Computed values

[HSE06 on r2SCAN+rVV10 geometries] γ-InSe (R3m) doped with Cd on 6.25% of the In sites (1.1×10²¹ cm⁻³), bulk layered host, neutral dopants in periodic supercell geometry at the site neighboring 3 Se and 1 In (bottom half of the layer in z), lattice held at undoped r2SCAN+rVV10 values, site sym. 3m, w/o SOC (remark: not checked against measurements; another form is close in energy, and other methods may prefer it): dopant scattering strength for holes 0.61 eV from the band edge at scattering vector 0.37 Å⁻¹, as rms matrix element times cell volume = 190 eV Å³
[r2SCAN] Hf at the Σ7 (321)[-111] STGB of bcc Mo, solute concentration at the boundary of 1 atom/0.93 nm² (remark: not checked against measurements): segregation energy to the free surface, referenced to a substitutional solute in bulk Mo, without solute migration to another surface site after cleavage (negative favours segregation) = -0.58 eV